First-principles data

We ran HSE06 on r2SCAN geometries on a Ga atom (neighbours O at 1.80, 1.86 and 1.89 Å; nearest metal Ga at 2.95 Å; 1.78 Å from the defect) with the most spin in its sphere at an O vacancy (charge +1; the missing O was bonded to 3 Ga; nearest metals Ga at 1.8 Å, Ga at 1.8 Å, Ga at 2.8 Å, Ga at 3.1 Å and Ga at 3.6 Å) in non-crystalline Ga2O3 (remark: not checked against measurements; a learned potential made the glass; this method's Ga and In couplings were 30 to 70% too small in two measured radicals; the isotropic part lacks core polarization; this form is never the stable one in HSE06) and found that its isotropic average Tr(A)/3 of the ⁶⁹Ga hyperfine tensor is 1842 MHz, its smallest-magnitude principal value of the ⁶⁹Ga hyperfine tensor is 1773 MHz, its intermediate-magnitude ⁶⁹Ga A-tensor principal component is 1776 MHz and its gallium-69 principal hyperfine parameter A of largest magnitude is 1976 MHz.
We ran HSE06 on r2SCAN geometries on a Ga atom (neighbours O at 1.84, 1.85 and 1.86 Å; nearest metal Zn at 3.15 Å; 1.89 Å from the defect) with the most spin in its sphere at an O vacancy (charge +1; the missing O was bonded to 2 In and 1 Ga; nearest metals Ga at 1.9 Å, In at 1.9 Å, In at 2.5 Å, Zn at 3.2 Å and In at 3.5 Å) in low-density non-crystalline InGaZnO4 (mass density 5.53 g/cm³) (remark: not checked against measurements; a learned potential made the glass; this method's Ga and In couplings were 30 to 70% too small in two measured radicals; the isotropic part lacks core polarization; this form is never the stable one in HSE06) and found that its isotropic average Tr(A)/3 of the ⁶⁹Ga hyperfine tensor is 1004 MHz, its smallest-magnitude principal value of the ⁶⁹Ga hyperfine tensor is 952 MHz, its intermediate-magnitude ⁶⁹Ga A-tensor principal component is 957 MHz and its gallium-69 principal hyperfine parameter A of largest magnitude is 1103 MHz.
When a Ga atom (neighbours O at 1.83, 1.85, 1.86 and 1.92 Å; nearest metal Zn at 3.08 Å; 4.72 Å from the defect) at an O vacancy (charge +1; the missing O was bonded to 2 In and 1 Ga; nearest metals In at 1.6 Å, In at 2.3 Å, Ga at 2.8 Å, Zn at 3.3 Å and Ga at 3.4 Å) in non-crystalline In–Ga–Zn oxide with [In]:[Ga]:[Zn] = 1:3:2 is calculated with r²SCAN (remark: not checked against measurements; a learned potential made the glass; this method's Ga and In couplings were 30 to 70% too small in two measured radicals; the isotropic part lacks core polarization; this form is never the stable one in HSE06), the isotropic average Tr(A)/3 of the ⁶⁹Ga hyperfine tensor is 45.3 MHz, the smallest-magnitude principal value of the ⁶⁹Ga hyperfine tensor is 43.4 MHz, the intermediate-magnitude ⁶⁹Ga A-tensor principal component is 43.5 MHz and the gallium-69 principal hyperfine parameter A of largest magnitude is 48.9 MHz.
We ran r²SCAN on a Ga atom (neighbours O at 1.81, 1.84 and 1.86 Å; nearest metal Ga at 2.73 Å; 1.86 Å from the defect) with the most spin in its sphere at an O vacancy holding one H (charge 0; as H on metal; the missing O was bonded to 2 Ga and 1 Zn; nearest metals Ga at 1.8 Å, Ga at 2.0 Å, Zn at 2.4 Å, Ga at 3.1 Å and Ga at 3.1 Å) in amorphous gallium zinc oxide with an atomic Ga:Zn ratio of 5:1 (remark: not checked against measurements; a learned potential made the glass; this method's Ga and In couplings were 30 to 70% too small in two measured radicals; the isotropic part lacks core polarization; this form is never the stable one in HSE06) and found that its isotropic average Tr(A)/3 of the ⁶⁹Ga hyperfine tensor is 959 MHz, its smallest-magnitude principal value of the ⁶⁹Ga hyperfine tensor is 894 MHz, its intermediate-magnitude ⁶⁹Ga A-tensor principal component is 899 MHz and its gallium-69 principal hyperfine parameter A of largest magnitude is 1084 MHz.
When a Ga atom (neighbours O at 1.79, 1.84 and 1.89 Å; H at 1.70 Å; nearest metal Zn at 2.90 Å; 1.7 Å from the defect) at an O vacancy holding one H (charge 0; as H on metal; the missing O was bonded to 2 Ga and 2 Zn; nearest metals Zn at 1.9 Å, Ga at 2.1 Å, Ga at 2.1 Å, Zn at 2.3 Å and Zn at 3.2 Å) in amorphous gallium zinc oxide with an atomic Ga:Zn ratio of 1:1 is calculated with LAK on r2SCAN geometries (remark: not checked against measurements; a learned potential made the glass; the isotropic part lacks core polarization; this form is never the stable one in HSE06), the isotropic average Tr(A)/3 of the ⁶⁹Ga hyperfine tensor is 29.0 MHz, the smallest-magnitude principal value of the ⁶⁹Ga hyperfine tensor is 26.0 MHz, the intermediate-magnitude ⁶⁹Ga A-tensor principal component is 26.5 MHz and the gallium-69 principal hyperfine parameter A of largest magnitude is 34.5 MHz.
We ran r²SCAN on a Ga atom (neighbours O at 1.85, 1.86, 1.86 and 1.87 Å; nearest metal Ga at 3.09 Å; 2.93 Å from the defect) at interstitial H (charge 0; as H on metal; nearest metals Zn at 1.7 Å, Zn at 1.8 Å, Ga at 2.9 Å, Ga at 3.0 Å and In at 3.1 Å) in amorphous In-Ga-Zn oxide (In:Ga:Zn = 1:4:1) (remark: a learned potential made the glass; the structure isn't a minimum in HSE06; this method's Ga and In couplings were 30 to 70% too small in two measured radicals; the isotropic part lacks core polarization; this form is never the stable one in HSE06) and found that its isotropic average Tr(A)/3 of the ⁶⁹Ga hyperfine tensor is -25.7 MHz, its smallest-magnitude principal value of the ⁶⁹Ga hyperfine tensor is -24.8 MHz, its intermediate-magnitude ⁶⁹Ga A-tensor principal component is -25.7 MHz and its gallium-69 principal hyperfine parameter A of largest magnitude is -26.6 MHz.
When a Ga atom (neighbours O at 1.88, 1.89, 1.90, 1.95 and 2.01 Å; nearest metal Ga at 2.83 Å; 4.64 Å from the defect) at interstitial H (charge 0; as a hydroxyl; nearest metals Ga at 2.1 Å, Ga at 2.4 Å, In at 2.7 Å, Ga at 2.7 Å and Ga at 3.3 Å) in amorphous indium gallium oxide with an atomic In:Ga ratio of 1:5 is calculated with r²SCAN (remark: not checked against measurements; a learned potential made the glass; this method's Ga and In couplings were 30 to 70% too small in two measured radicals; the isotropic part lacks core polarization; this form is never the stable one in HSE06), the isotropic average Tr(A)/3 of the ⁶⁹Ga hyperfine tensor is 107 MHz, the smallest-magnitude principal value of the ⁶⁹Ga hyperfine tensor is 103 MHz, the intermediate-magnitude ⁶⁹Ga A-tensor principal component is 103 MHz and the gallium-69 principal hyperfine parameter A of largest magnitude is 113 MHz.